DFT results

| formula | symmetry | theory | result | experiment |
|---|---|---|---|---|
| Cu3Se2Te2V | Cmm2 | hybrid DFT (HSE06) | computed least direct gap 1.54 eV; computed band gap with spin-orbit coupling 1.14 eV | - |
| In5LiS4Se4 | P-42m | r2SCAN+rVV10 | computed least direct gap 1.57 eV | - |
| HfO3Zn | R-3c | hybrid DFT (HSE06) | computed least direct gap 5.24 eV; density 8.17 g/cm³; energy above competing phases 80 meV/atom | - |
| Br2Zn | R-3m | hybrid DFT (HSE06) | computed least direct gap 4.62 eV | - |
| SrPbS4 | P4/nbm | hybrid DFT (HSE06) | computed least direct gap 2.58 eV; computed band gap with spin-orbit coupling 1.71 eV | - |
| As2Ba2Cd2S | R-3m | hybrid DFT (HSE06) | computed least direct gap 1.38 eV; computed band gap with spin-orbit coupling 1.27 eV | - |
| Be2GaN4P | Pc | hybrid DFT (HSE06) | computed least direct gap 6.59 eV; computed band gap with spin-orbit coupling 6.52 eV | - |
| BiIn3S6 | P21/m | hybrid DFT (HSE06) | computed least direct gap 2.38 eV; computed band gap with spin-orbit coupling 1.97 eV | - |
| O4TiZn2 | I-42d | hybrid DFT (HSE06) | computed least direct gap 4.97 eV; density 4.55 g/cm³; energy above competing phases 39 meV/atom | O4TiZn2 (cubic inverse spinel, Fd-3m): optical gap = 3.56 eV (direct Tauc plot, phase assigned within multiphase powder, diffuse reflectance Tauc plot); O4TiZn2 (spinel, Fd-3m): density = 5.12 g/cm³ |
| BaZnOS | Cmcm | DFT (r2SCAN) | computed least direct gap 2.89 eV | - |
| AgVP2Se6 | P1 | hybrid DFT (HSE06) | computed least direct gap 1.57 eV; computed band gap with spin-orbit coupling 1.54 eV | - |
| AsO6ScSr2 | Fm-3m | hybrid DFT (HSE06) | computed least direct gap 5.30 eV; computed band gap with spin-orbit coupling 5.22 eV | - |